DFT results

tetragonal SrTiO3 (I4/mcm), Ir on Ti's site, charge 0, spin 1/2, about C1 symmetry, nucleus: Ti with 6 O at 1.88 to 2.03 Å, 3.91 Å from the atom with the most spin, mean of 2 alike by DD-PBE0 on HSE06 geometries (remark: not checked against measurements; some of the distortion may be the host's own) => nuclear quadrupole coupling constant C$_{Q}$ of ⁴⁷Ti -6.23 MHz
4H-silicon carbide (No. 186), chlorine substitutional on carbon complexed with a vanadium substitutional on silicon, 4H polytype, charge 0, spin 1, on the quasi-cubic site of C and the quasi-cubic site of Si, about Cs symmetry, nucleus: V with 4 C at 1.98 to 2.46 Å and 1 Cl at 2.35 Å, part of the defect and with the most spin by r2SCAN on HSE06 geometries => net unpaired spin inside the atomic Voronoi polyhedron 1.747 electrons